{"compound": "amorphous In-Ga-Zn oxide (In:Ga:Zn = 4:2:3)", "system": "O atom (neighbours Zn at 1.95 Å (which has 5 O), In at 2.14 Å (5 O), In at 2.26 Å (5 O), In at 2.28 Å (5 O)), defect-free, quenched sample 3, 1 eV broadening, energy scale calibrated to ZnO's measured peak", "method": "r2SCAN with half a core hole", "remark": "such values missed their lab check; a learned potential made the glass", "onset of the O K-edge absorption (where the cross-section reaches 0.25 Mb) [eV]": 531.56, "centroid of the O K-edge absorption (over 528 to 548 eV) [eV]": 538.46, "peak energy of the O K-edge absorption (1st of 4 peaks) [eV]": 534.6, "peak energy of the O K-edge absorption (2nd of 4 peaks) [eV]": 536.9, "peak energy of the O K-edge absorption (3rd of 4 peaks) [eV]": 541.3, "peak energy of the O K-edge absorption (4th of 4 peaks) [eV]": 545.7}
{"compound": "amorphous In-Ga-Zn-O (In:Ga:Zn = 4:1:1)", "system": "O atom (neighbours In at 2.06 Å (which has 4 O), Ga at 2.14 Å (5 O), In at 2.19 Å (5 O), Zn at 2.28 Å (5 O); 2.59 Å from the defect) at an O vacancy (charge +2; the missing O was bonded to 3 In and 1 Ga; nearest metals In at 2.2 Å, In at 2.4 Å, Ga at 2.6 Å, In at 2.8 Å and In at 3.8 Å), 1 eV broadening applied, energy calibrant: measured ZnO peak", "method": "r2SCAN with half a core hole", "remark": "such values missed their lab check; a learned potential made the glass", "onset of the O K-edge absorption (where the cross-section reaches 0.25 Mb) [eV]": 530.20, "centroid of the O K-edge absorption (over 528 to 548 eV) [eV]": 538.11, "peak energy of the O K-edge absorption (1st of 4 peaks) [eV]": 534.3, "peak energy of the O K-edge absorption (2nd of 4 peaks) [eV]": 535.8, "peak energy of the O K-edge absorption (3rd of 4 peaks) [eV]": 539.7, "peak energy of the O K-edge absorption (4th of 4 peaks) [eV]": 545.8}
{"compound": "amorphous InGaZnO4 (cooled at 270 K/ps)", "system": "O atom (neighbours Ga at 1.82 Å (which has 4 O), In at 2.14 Å (5 O), In at 2.20 Å (6 O)), defect-free, quenched sample 4, 1 eV broadening, energy scale calibrated to ZnO's measured peak", "method": "r2SCAN with a full core hole", "remark": "such values missed their lab check; a learned potential made the glass", "onset of the O K-edge absorption (where the cross-section reaches 0.25 Mb) [eV]": 531.65, "centroid of the O K-edge absorption (over 528 to 548 eV) [eV]": 538.54, "peak energy of the O K-edge absorption (1st of 4 peaks) [eV]": 533.4, "peak energy of the O K-edge absorption (2nd of 4 peaks) [eV]": 535.8, "peak energy of the O K-edge absorption (3rd of 4 peaks) [eV]": 538.9, "peak energy of the O K-edge absorption (4th of 4 peaks) [eV]": 547.2}
{"compound": "amorphous In-Ga-Zn oxide (In:Ga:Zn = 2:2:1)", "system": "O atom (neighbours Ga at 1.87 Å (which has 4 O), In at 2.12 Å (5 O), In at 2.15 Å (5 O)), defect-free, quenched sample 2, 1 eV broadening, energy scale calibrated to ZnO's measured peak", "method": "r2SCAN with half a core hole", "remark": "such values missed their lab check; a learned potential made the glass", "onset of the O K-edge absorption (where the cross-section reaches 0.25 Mb) [eV]": 531.54, "centroid of the O K-edge absorption (over 528 to 548 eV) [eV]": 538.71, "peak energy of the O K-edge absorption (1st of 4 peaks) [eV]": 534.2, "peak energy of the O K-edge absorption (2nd of 4 peaks) [eV]": 536.3, "peak energy of the O K-edge absorption (3rd of 4 peaks) [eV]": 538.7, "peak energy of the O K-edge absorption (4th of 4 peaks) [eV]": 544.6}
{"compound": "amorphous In-Ga-Zn-O (In:Ga:Zn = 1:2:1)", "system": "O atom (neighbours Ga at 1.89 Å (which has 5 O), In at 2.10 Å (5 O), In at 2.18 Å (6 O)), melt-quench model no. 2, without defects, 1 eV smearing, energy calibration from the experimental ZnO peak position", "method": "r2SCAN with half a core hole", "remark": "such values missed their lab check; a learned potential made the glass", "onset of the O K-edge absorption (where the cross-section reaches 0.25 Mb) [eV]": 531.09, "centroid of the O K-edge absorption (over 528 to 548 eV) [eV]": 538.80, "peak energy of the O K-edge absorption (1st of 2 peaks) [eV]": 533.9, "peak energy of the O K-edge absorption (2nd of 2 peaks) [eV]": 541.4}
{"compound": "glassy Ga2O3", "system": "O atom (neighbours Ga at 1.86 Å (which has 4 O), Ga at 1.89 Å (5 O), Ga at 1.94 Å (5 O)), melt-quench model no. 1, without defects, 1 eV smearing, energy calibration from the experimental ZnO peak position", "method": "r2SCAN with a full core hole", "remark": "such values missed their lab check; a learned potential made the glass", "onset of the O K-edge absorption (where the cross-section reaches 0.25 Mb) [eV]": 533.14, "centroid of the O K-edge absorption (over 528 to 548 eV) [eV]": 538.72, "peak energy of the O K-edge absorption (1st of 3 peaks) [eV]": 535.1, "peak energy of the O K-edge absorption (2nd of 3 peaks) [eV]": 537.0, "peak energy of the O K-edge absorption (3rd of 3 peaks) [eV]": 542.1}
{"compound": "amorphous In-Ga-Zn-O (In:Ga:Zn = 1:1:4)", "system": "O atom (neighbours Zn at 1.96 Å (which has 4 O), Zn at 1.98 Å (4 O), Zn at 2.02 Å (4 O), Zn at 2.07 Å (5 O)), melt-quench model no. 4, without defects, 1 eV smearing, energy calibration from the experimental ZnO peak position", "method": "LAK with a full core hole on r2SCAN geometries", "remark": "such values missed their lab check; a learned potential made the glass", "onset of the O K-edge absorption (where the cross-section reaches 0.25 Mb) [eV]": 531.84, "centroid of the O K-edge absorption (over 528 to 548 eV) [eV]": 538.45, "peak energy of the O K-edge absorption (1st of 3 peaks) [eV]": 534.5, "peak energy of the O K-edge absorption (2nd of 3 peaks) [eV]": 537.9, "peak energy of the O K-edge absorption (3rd of 3 peaks) [eV]": 544.2}
{"compound": "amorphous In-Ga-Zn-O (In:Ga:Zn = 5:1:6)", "system": "O atom (neighbours Ga at 1.94 Å (which has 5 O), Zn at 1.99 Å (5 O), In at 2.07 Å (6 O), In at 2.20 Å (5 O)), no defects, quench no. 3, restructured to lower energy, spectral broadening 1 eV, energy calibration based on the experimental peak position of ZnO", "method": "r2SCAN with a full core hole", "remark": "such values missed their lab check; a learned potential made the glass", "onset of the O K-edge absorption (where the cross-section reaches 0.25 Mb) [eV]": 532.22, "centroid of the O K-edge absorption (over 528 to 548 eV) [eV]": 538.69, "peak energy of the O K-edge absorption (1st of 2 peaks) [eV]": 534.2, "peak energy of the O K-edge absorption (2nd of 2 peaks) [eV]": 535.8}
{"compound": "amorphous In-Ga-Zn-O (In:Ga:Zn = 3:1:1)", "system": "O atom (neighbours Zn at 1.93 Å (which has 4 O), Zn at 1.94 Å (4 O), Zn at 1.96 Å (4 O), In at 2.09 Å (5 O); 2.98 Å from the defect) at an O vacancy (charge +2; the missing O was bonded to 2 In and 2 Zn; nearest metals Zn at 2.2 Å, Zn at 2.7 Å, In at 2.9 Å, Ga at 3.1 Å and Ga at 3.1 Å), 1 eV broadening applied, energy calibrant: measured ZnO peak", "method": "r2SCAN with half a core hole", "remark": "such values missed their lab check; a learned potential made the glass", "onset of the O K-edge absorption (where the cross-section reaches 0.25 Mb) [eV]": 531.97, "centroid of the O K-edge absorption (over 528 to 548 eV) [eV]": 539.02, "peak energy of the O K-edge absorption (1st of 2 peaks) [eV]": 535.7, "peak energy of the O K-edge absorption (2nd of 2 peaks) [eV]": 542.0}
{"compound": "a-InGaO (In:Ga = 3:1)", "system": "O atom (neighbours Ga at 1.92 Å (which has 4 O), In at 2.07 Å (5 O), In at 2.24 Å (6 O)), melt-quench model no. 3, without defects, 1 eV smearing, energy calibration from the experimental ZnO peak position", "method": "r2SCAN with a full core hole", "remark": "such values missed their lab check; a learned potential made the glass", "onset of the O K-edge absorption (where the cross-section reaches 0.25 Mb) [eV]": 531.61, "centroid of the O K-edge absorption (over 528 to 548 eV) [eV]": 537.95, "peak energy of the O K-edge absorption (1st of 2 peaks) [eV]": 533.3, "peak energy of the O K-edge absorption (2nd of 2 peaks) [eV]": 535.3}
{"compound": "amorphous In-Ga-Zn oxide (In:Ga:Zn = 1:3:6)", "system": "O atom (neighbours Ga at 1.78 Å (which has 4 O), Ga at 1.80 Å (4 O), Zn at 2.16 Å (5 O)), defect-free, quenched sample 2, 1 eV broadening, energy scale calibrated to ZnO's measured peak", "method": "r2SCAN with a full core hole", "remark": "such values missed their lab check; a learned potential made the glass", "onset of the O K-edge absorption (where the cross-section reaches 0.25 Mb) [eV]": 532.51, "centroid of the O K-edge absorption (over 528 to 548 eV) [eV]": 539.16, "peak energy of the O K-edge absorption (1st of 4 peaks) [eV]": 534.3, "peak energy of the O K-edge absorption (2nd of 4 peaks) [eV]": 537.0, "peak energy of the O K-edge absorption (3rd of 4 peaks) [eV]": 539.7, "peak energy of the O K-edge absorption (4th of 4 peaks) [eV]": 546.3}
{"compound": "amorphous In-Ga-Zn-O (In:Ga:Zn = 2:1:1)", "system": "O atom (neighbours Zn at 1.90 Å (which has 4 O), In at 2.09 Å (6 O), In at 2.15 Å (7 O)), melt-quench model no. 2, without defects, 1 eV smearing, energy calibration from the experimental ZnO peak position", "method": "r2SCAN with a full core hole", "remark": "such values missed their lab check; a learned potential made the glass", "onset of the O K-edge absorption (where the cross-section reaches 0.25 Mb) [eV]": 531.58, "centroid of the O K-edge absorption (over 528 to 548 eV) [eV]": 538.38, "peak energy of the O K-edge absorption (1st of 4 peaks) [eV]": 533.1, "peak energy of the O K-edge absorption (2nd of 4 peaks) [eV]": 537.6, "peak energy of the O K-edge absorption (3rd of 4 peaks) [eV]": 543.8, "peak energy of the O K-edge absorption (4th of 4 peaks) [eV]": 546.3}
{"compound": "amorphous In-Ga-Zn-O (In:Ga:Zn = 3:1:2)", "system": "O atom (neighbours Ga at 1.86 Å (which has 5 O), Zn at 1.94 Å (4 O), Ga at 2.00 Å (5 O), Zn at 2.08 Å (4 O)), melt-quench model no. 2, without defects, 1 eV smearing, energy calibration from the experimental ZnO peak position", "method": "LAK with a full core hole on r2SCAN geometries", "remark": "such values missed their lab check; a learned potential made the glass", "onset of the O K-edge absorption (where the cross-section reaches 0.25 Mb) [eV]": 532.84, "centroid of the O K-edge absorption (over 528 to 548 eV) [eV]": 538.98, "peak energy of the O K-edge absorption (1st of 3 peaks) [eV]": 534.8, "peak energy of the O K-edge absorption (2nd of 3 peaks) [eV]": 539.8, "peak energy of the O K-edge absorption (3rd of 3 peaks) [eV]": 545.6}
{"compound": "amorphous In-Ga-Zn-O (In:Ga:Zn = 2:1:2)", "system": "O atom (neighbours Ga at 1.86 Å (which has 4 O), Ga at 1.92 Å (5 O), Zn at 1.97 Å (4 O)), melt-quench model no. 1, without defects, 1 eV smearing, energy calibration from the experimental ZnO peak position", "method": "r2SCAN with a full core hole", "remark": "such values missed their lab check; a learned potential made the glass", "onset of the O K-edge absorption (where the cross-section reaches 0.25 Mb) [eV]": 532.60, "centroid of the O K-edge absorption (over 528 to 548 eV) [eV]": 538.67, "peak energy of the O K-edge absorption (the only peak) [eV]": 535.5}
{"compound": "amorphous In-Ga-Zn-O (In:Ga:Zn = 1:3:2)", "system": "O atom (neighbours Ga at 1.83 Å (which has 4 O), Zn at 1.94 Å (4 O), Ga at 2.07 Å (5 O), In at 2.43 Å (6 O)), melt-quench model no. 4, without defects, 1 eV smearing, energy calibration from the experimental ZnO peak position", "method": "LAK with a full core hole on r2SCAN geometries", "remark": "such values missed their lab check; a learned potential made the glass", "onset of the O K-edge absorption (where the cross-section reaches 0.25 Mb) [eV]": 532.48, "centroid of the O K-edge absorption (over 528 to 548 eV) [eV]": 538.54, "peak energy of the O K-edge absorption (1st of 3 peaks) [eV]": 534.7, "peak energy of the O K-edge absorption (2nd of 3 peaks) [eV]": 542.7, "peak energy of the O K-edge absorption (3rd of 3 peaks) [eV]": 545.2}
{"compound": "glassy In2O3", "system": "O atom (neighbours In at 2.07 Å (which has 5 O), In at 2.08 Å (6 O), In at 2.14 Å (6 O)), melt-quench model no. 2, without defects, 1 eV smearing, energy calibration from the experimental ZnO peak position", "method": "r2SCAN with half a core hole", "remark": "such values missed their lab check; a learned potential made the glass", "onset of the O K-edge absorption (where the cross-section reaches 0.25 Mb) [eV]": 531.23, "centroid of the O K-edge absorption (over 528 to 548 eV) [eV]": 538.31, "peak energy of the O K-edge absorption (1st of 2 peaks) [eV]": 534.0, "peak energy of the O K-edge absorption (2nd of 2 peaks) [eV]": 538.0}